Formula  Space group  System  Theory  Remark  ²⁹Si A-tensor principal component of least magnitude [MHz]  ²⁹Si hyperfine parameter A2 (principal values ordered by magnitude) [MHz]  ²⁹Si principal hyperfine coupling constant of largest magnitude [MHz]
monoclinic O₂Zr  -  Si_Zr-Si_Zr pair, charge -1, spin 1/2, about C1 symmetry, nucleus: Si with 4 O at 1.64 to 1.67 Å, part of the defect, 5.87 Å from the atom with the most spin  HSE06  this charge is never the stable one; the isotropic part lacks core polarization  0.06  -0.08  0.11
4H-SiC  P63mc  S on C's site next to a vacancy of Si, 4H polytype, charge -1, spin 1/2, on the hexagonal site of C and the quasi-cubic site of Si, about C1 symmetry, nucleus: Si with 4 C at 1.85 to 1.89 Å, 1.85 Å from the atom with the most spin  HSE06  the isotropic part lacks core polarization  29.4  32.1  34.9
zinc blende GeSi  -  Mn_Si, an ordered alloy, charge 0, spin 3/2, about C3v symmetry, nucleus: Si with 4 Ge at 2.40 to 2.41 Å, 3.92 Å from the atom with the most spin, mean of 6 alike  HSE06  may be spin-contaminated; sensitive to the k-mesh; the isotropic part lacks core polarization  -2.35  -4.39  -4.86
Si  -  Se_Si-S_Si pair, charge +1, spin 1/2, about C3v symmetry, nucleus: Si with 1 S at 2.29 Å and 3 Si at 2.33 to 2.36 Å, with the most spin, mean of 3 alike  HSE06  probably depends on the cell's size; sensitive to the k-mesh; the isotropic part lacks core polarization  -11.3  -11.5  -27.9